First-principles data

With PET-MAD-S 1.6 (machine-learned potential), we obtain for Sc$_2$F$_3$Br$_3$ (R3) (remark: doubtful: it includes the strain energy of another functional's geometry) an E$_{form}$ of -3.08 eV per atom. With rev-vdW-DF2, we obtain for substitutional As on the Te site (As$_{Te}$) (6-fold site) in tellurantimony (Sb$_2$Te$_3$) (1 in 21) a ΔE$_{sub}$ of 0.68 eV. With SevenNet-l3i5 (machine-learned potential), we obtain for GaAlSb2 (Pmc21) a bulk modulus B$_0$ of 39 GPa. Calculations on ordered In$_{0.5}$Ga$_3$Al$_{1.5}$SbP$_6$ (C2) with GFN1-xTB (tight binding) (remark: doubtful: the cell and its end members may not have kept one structure) yield a ΔE$_{mix}$ vs. Amm2 InGa$_2$AlP$_4$ and Amm2 SbGa$_2$AlP$_4$ of 15.76 meV/atom. With PET-OMAD-S (machine-learned potential), we obtain for ordered Sn$_{0.75}$Si$_{0.25}$ (P3m1) an E$_{form}$ of 0.11 eV per atom. With PBEsol, we obtain for the (001) surface plane of orthorhombic NiSi (Pnma) (11.2 Å film) (remark: doubtful: it includes the strain energy of another functional's geometry) an E$_{surf}$ of 2.08 J m-2. In the lab, bulk SnSe (orthorhombic, Pnma) shows a smallest direct gap of 1.2 eV (300 K). Calculations on an ultrathin sheet of alpha-SnSe (3 layers) with HSEsol yield a calculated minimum direct energy gap of 1.334 eV. With RPBE, we obtain for the (110) surface plane of Ge-I (10.1 Å film, hydrogen-capped) a conduction band minimum below the vacuum level of 3.82 eV. Calculations on the (001) surface plane of CoNi$_2$Si$_6$ (Immm) (22.7 Å film) with PBEsol yield an E$_{vac}$ − E$_F$ of 4.87 eV. Experimentally, CdIn2Se4 (P-42m) has a band gap of 1.55 eV (α, indirect, photoconductivity). With HSE06, we obtain for CdIn2Se4 (P-42m) a calculated bandgap energy of 1.73 eV. Calculations on Ni$_8$As$_6$BiSb (Fmm2) with PBE yield a crystal density of 8.298 g/cm3, an average nearest-neighbour interatomic distance of 2.455 angstrom, a lattice constant a of 7.471 angstrom, a lattice parameter b of 10.24 angstrom, a lattice constant c of 13.08 angstrom and an average bond length from Bi to its 6 closest atoms of 2.687 angstrom. With PBEsol, we obtain for ordered AgAsS$_{1.5}$TeSe$_{0.5}$ (Cm) an atomic volume of 23.2 Å3/atom.